DFT results

We ran r²SCAN on an In atom (neighbours O at 2.09, 2.11, 2.17 and 2.21 Å; H at 1.86 Å; nearest metal Ga at 3.40 Å; 1.86 Å from the defect) at an O vacancy with one H 2.6 Å away (charge 0; as H on metal; the missing O was bonded to 2 In and 1 Ga; the metals nearest to the vacant site are Ga at 1.9 Å, In at 2.3 Å, In at 2.3 Å, Ga at 3.0 Å and In at 3.4 Å) in a-InGaO (In:Ga = 3:1) (remark: not checked against measurements; a learned potential made the glass; this method's Ga and In couplings were 30 to 70% too small in two measured radicals; the isotropic part lacks core polarization; this form is never the stable one in HSE06) and found that its ¹¹⁵In isotropic hyperfine coupling constant is -131 MHz, its ¹¹⁵In HFCC (smallest-magnitude principal component) is -119 MHz, its ¹¹⁵In A-tensor principal value (middle by absolute value) is -135 MHz and its A_max(¹¹⁵In) (hyperfine principal value of largest magnitude) is -138 MHz. We ran r²SCAN on near-interface Zn_Al in an a-Al2O3/a-InGa3Zn2O8 stack (at a depth of 1.3 Å in amorphous Al2O3 from interface 2, 4-fold coordinated by O) (remark: one site in one model; the glass itself may hold the carrier; a charge may be bound only by the small cell; the same calculation in HSE06 missed its lab check) and found that its 0/-1 trap level above the valence band edge of amorphous InGa3Zn2O8 is 0.34 eV.